First-principles data

r2SCAN meta-GGA gives the (Al_{Ga} + V_{Ga}) complex in InGaZnO4 [P2/m] (with its cations ordered, net spin 1 μB at charge 0 and 0 μB at charge -1) (remark: the spin is unsure; one charge is never the lowest (negative U); such energies were too low in their lab check) an optical ionization energy (vertical) for electron detrapping from charge -1 of 1.67 eV and a photon energy of vertical emission on hole capture at charge -1, if radiative of 0.12 eV. DD-r2SCAN predicts that a Pd_{Ti} center in rutile TiO2 (net spin 2 μB at charge +2 and 1 μB at charge +1) (remark: the same atoms are lower as another defect; depends on the cell's size; the host also self-traps holes; such values missed their lab check) has a vertical optical ionization energy, hole to the valence band, initial charge state +2 of 1.44 eV. HISS gives the (Hf_{Si} + V_{N}) complex in beta-Si3N4 (on the N site with 3 Si neighbours at a mean 1.74 Å, net spin 1 μB at charge -2 and 0 μB at charge -3) (remark: such values missed their lab check) an optical ionization energy (vertical) for electron detrapping from charge -3 of 1.64 eV and a photon energy of vertical emission on hole capture at charge -3, if radiative of 4.99 eV. DD-r2SCAN predicts that a Ni_{i} center in monoclinic HfO2 [P21/c] (net spin 1 μB at charge +1 and 0 μB at charge 0) (remark: a lower electronic state was found; such values missed their lab check) has an optical ionization energy (vertical) for electron detrapping from charge 0 of 3.13 eV.